Sr₂Fe₃O₅ (strontium iron oxide) [Cmmm] | r2SCAN+rVV10 | magnetic moment per atom 1.13 Bohr magnetons per atom
InAl₃Bi₄ intermetallic [P3m1] | DFT (r2SCAN) | Hill shear modulus 21.96 GPa | VRH-averaged elastic modulus E 56.09 GPa | C11 73.30 GPa | C12 30.05 GPa | C13 20.48 GPa | C33 89.41 GPa
CuC2N2S2 [P-1] | rVV10+SOC | magnetic moment per atom 0.00 Bohr magnetons per atom
Hg3ZnTe4 [Amm2], at 1 GPa | DFT (r2SCAN) | lattice parameter a 4.523 Å | length of lattice vector b 9.081 Å | c lattice constant 12.83 Å | mass density 7.418 g/cm^3 | ⟨d_NN⟩ 2.733 Å | min. Hg–1NN distance 2.796 Å
La₂GaSi₂ (lanthanum gallium silicide) [P4/mbm], at the lattice parameters of Y₂GaSi₂ | r2SCAN+SOC | density of states N(E) averaged over approximately E_F ± 0.2 eV 0.427 states/eV per atom
Ag₂SiS₃ [Cmc2₁] | DFT-PBEsol | reciprocal of the direction-averaged inverse hole effective mass 0.745 mₑ | Hill shear modulus 17.54 GPa | VRH-averaged elastic modulus E 48.24 GPa | Poisson's ratio ν_H in the Hill approximation 0.375 | polycrystalline longitudinal sound velocity 4.377 km s⁻¹
Ge₃O₄ [P2₁/c], +1.5% [001] uniaxial strain, lateral dimensions fixed | r2SCAN+rVV10 (remark: without LO-TO splitting) | highest phonon wavenumber at q = 0 (without LO–TO splitting) 781 cm^-1
CoZn intermetallic [Pm3̄m] | HISS (remark: doubtful) | maximum spin magnetic moment on a single atom 1.918 μ_B
Ba₂CdC₃N₆ [C2/m] | BLYP | volume 18.9 Å³/atom
NbMoCN [R3m] | DFT-PBEsol | C13 201.8 GPa | C33 420.2 GPa | C44 52.64 GPa | Poisson's ratio ν_H in the Hill approximation 0.369 | polycrystalline longitudinal sound velocity 7.040 km s⁻¹ | v_t (polycrystal) 3.206 km s⁻¹
RbK₃SeSO₆ [P3m1] | DFT-PBEsol (remark: doubtful) | reciprocal of the direction-averaged inverse hole effective mass 6.088 mₑ
Zr₂AuCu intermetallic [P4/mmm] | RPA@r2SCAN (remark: doubtful: it includes the strain energy of another functional's geometry) | formation energy -0.29 eV atom⁻¹
Ca2Ti2SnSiO10 [C2], +2.25% biaxial strain in the (010) plane | DFT-PBEsol (remark: without LO-TO splitting) | highest phonon wavenumber at q = 0 (without LO–TO splitting) 898 cm^-1
Mg3HgTe4 [P-43m], +3% uniaxial strain along [001], other dimensions held | DFT-PBEsol | min. optical phonon freq. at Γ (imag. as negative) 33.45 cm^-1
Pt₂SiGe₃ [Pn3̄m] | DFT (r2SCAN) | formation energy -0.29 eV atom⁻¹
B20 PtAl | optPBE-vdW | volume 15.0 Å³/atom